Calculated properties

[r²SCAN] amorphous InGaZnO4 of low density (5.24 g/cm³), O atom (bonded to 2 In and 1 Ga; 3.81 Å from the defect) at an O vacancy holding one H (charge -1; as H on metal; the missing O was bonded to 1 In, 1 Ga and 1 Zn; nearest metals In at 1.5 Å, Ga at 1.7 Å, Zn at 1.9 Å, Zn at 3.4 Å and Zn at 3.4 Å) (remark: not checked against measurements; a learned potential made the glass; metals trap two of the electrons, and in HSE06 such forms are almost never as stable as charge +1; without the cell's charged background, about 0.2 eV higher per unit of positive charge; with the core hole its sign may differ): ΔEB(O 1s, initial state) with respect to the pristine-film O average = -0.09 eV, initial-state contribution to the O 1s binding energy shift, referenced to the same atom with no defect present = -0.04 eV
[r²SCAN] amorphous In-Ga-Zn oxide (In:Ga:Zn = 1:3:2), O atom (bonded to 1 In, 2 Ga and 1 Zn; 3.68 Å from the defect) at interstitial H (charge +1; as a hydroxyl; nearest metals Ga at 2.3 Å, Zn at 2.7 Å, In at 2.7 Å, Ga at 2.9 Å and In at 2.9 Å) (remark: not checked against measurements; a learned potential made the glass; without the cell's charged background, about 0.2 eV higher per unit of positive charge; with the core hole its sign may differ): ΔEB(O 1s, initial state) with respect to the pristine-film O average = 0.69 eV, initial-state contribution to the O 1s binding energy shift, referenced to the same atom with no defect present = 0.03 eV
[r²SCAN] amorphous In-Ga-Zn oxide (In:Ga:Zn = 1:1:2), O atom (bonded to 2 In, 1 Ga and 1 Zn; 3.43 Å from the defect) at an O vacancy (charge +2; the missing O was bonded to 2 In and 2 Zn; nearest metals Zn at 2.0 Å, In at 2.4 Å, In at 2.4 Å, Zn at 3.0 Å and Ga at 3.4 Å) (remark: not checked against measurements; a learned potential made the glass; includes a lasting rearrangement of the glass; without the cell's charged background, about 0.2 eV higher per unit of positive charge; with the core hole its sign may differ): ΔEB(O 1s, initial state) with respect to the pristine-film O average = 0.93 eV, initial-state contribution to the O 1s binding energy shift, referenced to the same atom with no defect present = 0.10 eV
[r²SCAN] amorphous phase of In-Ga-Zn-O with 3:1:1 cation stoichiometry, O atom (bonded to 2 In and 1 Zn; 3.64 Å from the defect) at interstitial H (charge +1; as a hydroxyl; nearest metals In at 2.6 Å, In at 2.7 Å, Zn at 2.9 Å, In at 2.9 Å and In at 3.1 Å) (remark: not checked against measurements; a learned potential made the glass; without the cell's charged background, about 0.2 eV higher per unit of positive charge; with the core hole its sign may differ): ΔEB(O 1s, initial state) with respect to the pristine-film O average = -0.07 eV, initial-state contribution to the O 1s binding energy shift, referenced to the same atom with no defect present = 0.04 eV
[r²SCAN] amorphous phase of In-Ga-Zn-O with 5:1:6 cation stoichiometry, O atom (bonded to 1 In, 1 Ga and 2 Zn; 2.82 Å from the defect) at an O vacancy (charge 0; the missing O was bonded to 1 In, 1 Ga and 1 Zn; nearest metals Zn at 1.5 Å, Ga at 1.7 Å, In at 2.7 Å, Zn at 3.2 Å and Zn at 3.4 Å) (remark: not checked against measurements; a learned potential made the glass; it may ionize in a larger cell; with the core hole its sign may differ): ΔEB(O 1s, initial state) with respect to the pristine-film O average = 0.27 eV, initial-state contribution to the O 1s binding energy shift, referenced to the same atom with no defect present = 0.04 eV